Simulation summary

Ru2Al3 [I4/mmm], free-standing 1.09 nm thick (110) film, 5 atomic layers / RPBE on rescaled r2SCAN geometries (remark: this method missed its lab check on elements' work functions) / work function 4.44 eV
a Ge dangling bond (backed by three O) near the interface of GeO2 on Ge(110), 2.0 Å into the amorphous GeO2 from interface 2 / HISS (remark: one site in one model; the same calculation in HSE06 missed its lab check) / effective U for charge state 0 0.83 eV